DFT results

At the PBEsol ΔSCF on r2SCAN+rVV10 geometries level, a surface O atom (bonded to H and 2 Zr, and to Hf of the adsorbate; 0.2 Å above the adsorbate-free surface's top heavy atom) beside the adsorbed product of the step O-Hf(NMe2)3* + H2O → O-Hf(NMe2)2(OH)* + HNMe2 (earlier: Hf(NMe2)4 binds at O-H and loses NMe2 as HNMe2) on hydroxylated m-ZrO2(001) slab with 7.5 bridge-bonded OH per nm² of surface (0.93 nm⁻² coverage) (remark: its lab check passed, but had no case like this; the product may have lower forms) shows a core-level O 1s binding energy (from the vacuum level of the adsorbate-free surface, calibrated to one measured line) of 536.91 eV and a core-level O 1s binding-energy shift (relative to the substrate's own line) of 1.78 eV.
At the PBEsol ΔSCF on r2SCAN+rVV10 geometries level, a surface O atom (bonded to H and Al, and to Si of the adsorbate; accepting an H bond from O, donating an H bond to Cl; 0.2 Å above the adsorbate-free surface's top heavy atom) beside reacted SiMe3Cl (split into C3H9Si (on O) and Cl (on Al)) on hydroxylated α-Al2O3(1-102) surface with 4.1 terminal and 4.1 bridging OH groups per nm² (0.82 nm⁻² coverage) (remark: its lab check passed, but had no case like this; other products may be lower) shows a core-level O 1s binding energy (from the vacuum level of the adsorbate-free surface, calibrated to one measured line) of 537.81 eV and a core-level O 1s binding-energy shift (relative to the substrate's own line) of 1.95 eV.
At the PBEsol ΔSCF on r2SCAN+rVV10 geometries level, a surface O atom (bonded to Si, and to Co of the adsorbate; 0.3 Å below the adsorbate-free surface's top heavy atom) beside the adsorbed product of the step O-Co(C5H5)* + H2O2 → O-Co(OOH)* + CpH (earlier: CoCp2 binds at O-H and loses Cp as CpH) on α-cristobalite SiO2(101) with 4.9 Q³ silanols/nm² (0.61 nm⁻² coverage) (remark: its lab check passed, but had no case like this; the product may have lower forms) shows a core-level O 1s binding energy (from the vacuum level of the adsorbate-free surface, calibrated to one measured line) of 536.23 eV and a core-level O 1s binding-energy shift (relative to the substrate's own line) of -1.71 eV.
According to r2SCAN ΔSCF on r2SCAN+rVV10 geometries, a surface O atom (bonded to 4 Zn; 0.2 Å below the adsorbate-free surface's top heavy atom) beside the adsorbed product of the step Si2Cl6 → SiCl3* + SiCl3* (SiCl3 = trichlorosilyl) on bare w-ZnO(10-10) (0.75 nm⁻² coverage) (remark: its lab check passed, but had no case like this; the product may have lower forms) has a core-level O 1s binding energy (from the vacuum level of the adsorbate-free surface, calibrated to one measured line) of 534.89 eV, a core-level O 1s binding-energy shift (relative to the substrate's own line) of -0.58 eV, an initial-state part of the O 1s shift (relative to the substrate's own line) of -0.61 eV and a final-state (screening) part of the O 1s shift (relative to the substrate's own line) of 0.03 eV.
At the r2SCAN ΔSCF on r2SCAN+rVV10 geometries level, an O atom (in C6H19N3OTa; bonded to H and Ta, and to Hf of the surface; donating an H bond to O) of the adsorbed product of the step O-Ta(NMe2)4* + H2O → O-Ta(NMe2)3(OH)* + HNMe2 (earlier: Ta(NMe2)5 binds at O-H and loses NMe2 as HNMe2) on hydroxylated monoclinic HfO2(-111), with 2.3 terminal OH and 2.3 bridging OH per nm² (coverage 0.76 per nm²) (remark: its lab check passed, but had no case like this; the product may have lower forms) shows a core-level O 1s binding energy (from the vacuum level of the adsorbate-free surface, calibrated to one measured line) of 536.46 eV, a core-level O 1s binding-energy shift (relative to the substrate's own line) of 1.26 eV, an initial-state part of the O 1s shift (relative to the substrate's own line) of 0.66 eV and a final-state (screening) part of the O 1s shift (relative to the substrate's own line) of 0.60 eV.
At the r2SCAN ΔSCF on r2SCAN+rVV10 geometries level, a surface O atom (bonded to H and 2 Ga; level with the adsorbate-free surface's top heavy atom) beside the adsorbed product of the step H2O → OH* + H* (H2O dissociates at a bond to H) on pristine β-Ga2O3(010) (0.73 nm⁻² coverage) (remark: its lab check passed, but had no case like this; the surface is metastable, as it has a lower form; the product may have lower forms) shows a core-level O 1s binding energy (from the vacuum level of the adsorbate-free surface, calibrated to one measured line) of 538.63 eV, a core-level O 1s binding-energy shift (relative to the substrate's own line) of 2.29 eV, an initial-state part of the O 1s shift (relative to the substrate's own line) of 1.40 eV and a final-state (screening) part of the O 1s shift (relative to the substrate's own line) of 0.89 eV.
At the HSE06 ΔSCF on r2SCAN+rVV10 geometries level, an O atom (in C4H8O; bonded to C, and to Ti of the surface; accepting an H bond from O) of reacted butanal (turned into C4H9O2 (with OH from the slab, on Ti)) on hydroxylated anatase TiO2(001), with 4.7 terminal OH per nm² (coverage 0.78 per nm²) (remark: the real surface's full reconstruction is left out; other products may be lower) shows a core-level O 1s binding energy (from the vacuum level of the adsorbate-free surface, calibrated to one measured line) of 536.85 eV and a core-level O 1s binding-energy shift (relative to the substrate's own line) of 1.09 eV.